First-principles data

[PW6B95-D3(BJ)//ωB97X-D3(BJ)] protolytic elimination of CH3CHCH2 from Ir(CH2CHCH2)(CO)3 + HCl to form IrCl(CO)3 in the gas phase (remark: the same calculation in ωB97M-V missed its lab check on transition metals' reaction enthalpies): Δ_rH(298 K) = -65.7 kJ/mol